Calculated properties

Crystal & Symmetry & Case & Method & Strain component in the direction normal to (0001) [%] \\
\hline
TaNb2CN2 & P-6m2 & +4.5% biaxial strain in the (0001) plane & DFT (PBEsol) & -1.288 \\
In$_{4}$P$_{3}$As & R3m & (0001) plane strained biaxially by -2% & DFT (PBEsol) & 1.252 \\
AlZnScO$_{4}$ & R3m & (0001) plane strained biaxially by -0.75% & DFT-LDA & 0.647 \\
Fe$_{2}$BiLaO$_{6}$ & R3 & (0001) plane strained biaxially by +1.6% & r2SCAN meta-GGA & -1.264 \\
Y2Sc5N7 & R-3m & +3% biaxial strain in the (0001) plane & DFT-LDA & -1.526 \\
OsNbLi$_{2}$O$_{6}$ & R3 & (0001) plane strained biaxially by -2.4% & DFT-LDA & 2.045 \\
Ge$_{2}$SbInTe$_{5}$ & P3m1 & (0001) plane strained biaxially by -1.2% & r2SCAN+rVV10 & 1.627 \\
α-cobalt & - & (0001) plane strained biaxially by -1.5% & DFT (PBE) & 0.849 \\
CuPt-ordered InGaSb2 & R3m & +0.75% biaxial strain in the (0001) plane & DFT (PBEsol) & -0.424 \\
Si$_{3}$CGe$_{2}$ & P3m1 & (0001) plane strained biaxially by +2.25% & DFT (PBEsol) & -0.870 \\
NbZrN$_{2}$ & P$\bar{6}$m2 & (0001) plane strained biaxially by -0.5% & DFT (PBEsol) & 0.265 \\
Zr$_{6}$CN$_{3}$ & R3 & (0001) plane strained biaxially by -3% & r2SCAN meta-GGA & 2.042 \\
MgZnSe2 & P3m1 & -1.6% biaxial strain in the (0001) plane & DFT (PBEsol) & 1.222 \\
MoWTe$_{4}$ & P$\bar{6}$m2 & (0001) plane strained biaxially by -3% & rev-vdW-DF2 & 1.559 \\
Sn$_{4}$Si$_{4}$C$_{5}$Ge$_{3}$ & P3m1 & (0001) plane strained biaxially by -2.4% & rev-vdW-DF2 & 0.971 \\
ScCo4Si & P-6m2 & -1.2% biaxial strain in the (0001) plane & DFT (PBE) & 1.027 \\
Ga2PAs & P3m1 & +0.8% biaxial strain in the (0001) plane & DFT (PBEsol) & -0.296 \\
ZnHgS$_{2}$ & P3m1 & (0001) plane strained biaxially by -2% & DFT-LDA & 1.582 \\
PdRb$_{2}$C$_{2}$ & P$\bar{3}$m1 & (0001) plane strained biaxially by -0.75% & DFT (PBE) & 0.066 \\
Nb$_{2}$LiNaO$_{6}$ & R3 & (0001) plane strained biaxially by +1.5% & DFT (PBE) & -0.707 \\
TaMoSe2Te2 & P3m1 & +2.4% biaxial strain in the (0001) plane & rev-vdW-DF2 & -1.088 \\
hexagonal α-aluminium sulphide & - & (0001) plane strained biaxially by -1% & DFT (PBE) & 0.655 \\
SnGe & P3m1 & (0001) plane strained biaxially by +1.2% & DFT (PBEsol) & -0.610 \\
TiZr$_{2}$N$_{3}$ & P$\bar{3}$m1 & (0001) plane strained biaxially by -1% & DFT (PBEsol) & 0.874 \\